| Crystal | Symmetry | System | Method | Remark | Result |
|---|---|---|---|---|---|
| zirconium disilicide (ZrSi2) | #63 | unsupported Ø 0.83 nm nanowire with [100] axial orientation, made, longitudinal transport at 300 K, one 12-atom Zr4Si8 unit per period | PBEsol on rescaled r2SCAN geometries | not checked against measurements; partly reconstructed from the ideal cut | ballistic electrical conductance for a chemical potential shift of -0.2 eV 1.87 G₀; ballistic electrical conductance for a chemical potential shift of -0.1 eV 2.05 G₀; ballistic electrical conductance for a chemical potential shift of +0.1 eV 2.25 G₀; ballistic electrical conductance for a chemical potential shift of +0.2 eV 3.17 G₀ |
| platinum dialuminide (PtAl2) | #225 | unsupported Ø 0.58 nm nanowire with [100] axial orientation, made, longitudinal transport at 300 K, one 9-atom Al6Pt3 unit per period | r2SCAN | not checked against measurements; gapped, so only thermal carriers conduct and the value is very unsure | ballistic conductance 0.0010 G₀; ballistic conductance per unit cross-sectional area 0.0003 ×10¹⁵ S/m²; ballistic conductance per unit area relative to bulk 0.0003; conductivity relative to bulk at the same constant relaxation time 0.0001 |
| AuAl2 | Fm-3m | free-standing 1.07 nm diameter [110] nanowire, 21 atoms per repeat, as Al14Au7, 300 K, current along the wire | RPBE on rescaled r2SCAN geometries | not checked against measurements; partly reconstructed from the ideal cut | ballistic conductance 6.61 G₀; ballistic conductance per unit cross-sectional area 0.557 ×10¹⁵ S/m²; ballistic conductance per unit area relative to bulk 0.798; conductivity relative to bulk at the same constant relaxation time 0.547 |
| diplatinum silicide (Pt2Si) | #139 | unsupported Ø 0.77 nm nanowire with [001] axial orientation, made, longitudinal transport at 300 K, one 18-atom Pt12Si6 unit per period | PBEsol on rescaled r2SCAN geometries | not checked against measurements; run without spin, though it may be magnetic | ballistic electrical conductance for a chemical potential shift of -0.2 eV 0.230 G₀; ballistic electrical conductance for a chemical potential shift of -0.1 eV 1.79 G₀; ballistic electrical conductance for a chemical potential shift of +0.1 eV 2.67 G₀; ballistic electrical conductance for a chemical potential shift of +0.2 eV 1.54 G₀ |
| palladium silicide (Pd2Si) | #189 | unsupported Ø 1.24 nm nanowire with [0001] axial orientation, made, longitudinal transport at 300 K, one 30-atom Pd20Si10 unit per period | RPBE on rescaled r2SCAN geometries | not checked against measurements | ballistic electrical conductance for a chemical potential shift of -0.2 eV 7.94 G₀; ballistic electrical conductance for a chemical potential shift of -0.1 eV 7.03 G₀; ballistic electrical conductance for a chemical potential shift of +0.1 eV 4.42 G₀; ballistic electrical conductance for a chemical potential shift of +0.2 eV 4.92 G₀ |
| NbSi2 | P6222 | free-standing 1.08 nm diameter [2-1-10] nanowire, 30 atoms per repeat, as Nb10Si20, 300 K, current along the wire | RPBE on rescaled r2SCAN geometries | not checked against measurements; partly reconstructed from the ideal cut; functionals differ widely on its moments; its moments gain little, and may vanish with more k-points; very sensitive to the Fermi level | ballistic electrical conductance for a chemical potential shift of -0.2 eV 2.94 G₀; ballistic electrical conductance for a chemical potential shift of -0.1 eV 3.06 G₀; ballistic electrical conductance for a chemical potential shift of +0.1 eV 3.31 G₀; ballistic electrical conductance for a chemical potential shift of +0.2 eV 3.11 G₀ |
| ditantalum nitride (Ta2N) | #164 | unsupported Ø 1.08 nm nanowire with [2-1-10] axial orientation, made, longitudinal transport at 300 K, one 21-atom Ta14N7 unit per period | r2SCAN | not checked against measurements; magnetic here, unlike the bulk, perhaps spuriously | ballistic electrical conductance for a chemical potential shift of -0.2 eV 5.10 G₀; ballistic electrical conductance for a chemical potential shift of -0.1 eV 4.41 G₀; ballistic electrical conductance for a chemical potential shift of +0.1 eV 4.38 G₀; ballistic electrical conductance for a chemical potential shift of +0.2 eV 4.26 G₀ |
| cobalt (Co) | #225 | unsupported Ø 1.27 nm nanowire with [110] axial orientation, made, 30 atoms/cell, 300 K, I ∥ wire axis | r2SCAN on rescaled PBEsol geometries | not checked against measurements | ballistic conductance 20.3 G₀; ballistic conductance per unit cross-sectional area 1.20 ×10¹⁵ S/m²; ballistic conductance per unit area relative to bulk 0.927; conductivity relative to bulk at the same constant relaxation time 0.869; relative contribution of the majority spin channel to the total ballistic conductance 51 % |